DFT results

TaMoC (C2/m) by r²SCAN → interband ε2 (3 eV) 20, interband ε2 (5 eV) 14
Y2NiIr3Ga4 (P-4m2) by r²SCAN → interband ε2 (3 eV) 13, interband ε2 (5 eV) 7.5